At the r2SCAN+rVV10 and r2SCAN level, Se4Sn2Zn (C2, #5) (remark: signs depend on the cell's orientation) shows a piezoelectric strain coefficient d34 of -5.6 pC/N and a piezoelectric strain coefficient d36 of 10.4 pC/N. At the DFT (r2SCAN) level, As4BeSi2Zn (I-4, #82) (remark: signs depend on the cell's orientation) shows a piezoelectric strain coefficient d14 of 1.9 pC/N, a piezoelectric strain coefficient d15 of 0.1 pC/N, a piezoelectric strain coefficient d31 of 0.2 pC/N and a piezoelectric strain coefficient d36 of 2.2 pC/N. At the r2SCAN+rVV10 and r2SCAN level, O2Se (P212121, #19) (remark: signs depend on the cell's orientation) shows a piezoelectric strain coefficient d14 of 4.2 pC/N, a piezoelectric strain coefficient d25 of 28.7 pC/N and a piezoelectric strain coefficient d36 of 51.6 pC/N. At the DFT (r2SCAN) level, CuGaTeS (Cc) (remark: signs depend on the cell's orientation) shows a piezoelectric strain coefficient d11 of -1.3 pC/N, a piezoelectric strain coefficient d12 of 0.0 pC/N, a piezoelectric strain coefficient d13 of 0.2 pC/N, a piezoelectric strain coefficient d15 of 1.1 pC/N, a piezoelectric strain coefficient d24 of -1.3 pC/N and a piezoelectric strain coefficient d26 of 1.9 pC/N.